Simulation summary

- Ca3Si2As4 (P21/c): r²SCAN mean Bader charge (Ca) 1.45 e, mean Bader charge (Si) 0.93 e, mean Bader charge (As) -1.55 e
- C14H18N2O4 (P-1): r²SCAN+rVV10 mean Bader charge (C) 0.34 e, mean Bader charge (H) 0.14 e, mean Bader charge (O) -1.27 e, mean Bader charge (N) -1.10 e
- monoclinic Li2Co3O6 (Cc, #9): r²SCAN+U mean Bader charge (Li) 0.91 e, mean Bader charge (Co) 1.54 e, mean Bader charge (O) -1.07 e
- hexagonal Sr3WN3 (P63/m, #176): r²SCAN mean Bader charge (Sr) 1.39 e, mean Bader charge (W) 1.27 e, mean Bader charge (N) -1.71 e
- triclinic C17H10Br2O4S (P-1, #2): r²SCAN+rVV10 mean Bader charge (C) 0.09 e, mean Bader charge (H) 0.11 e, mean Bader charge (O) -1.29 e, mean Bader charge (S) 2.65 e, mean Bader charge (Br) -0.06 e
- Y3Ag4 (I4/mmm): r²SCAN mean Bader charge (Y) 1.34 e, mean Bader charge (Ag) -0.95 e
- monoclinic cesium chromium trichloride (C2/c, #15): r²SCAN+U+rVV10 mean Bader charge (Cs) 0.88 e, mean Bader charge (Cr) 1.36 e, mean Bader charge (Cl) -0.75 e
- monoclinic In3MoO7 (P21, #4): r²SCAN+U mean Bader charge (In) 1.99 e, mean Bader charge (Mo) 2.69 e, mean Bader charge (O) -1.24 e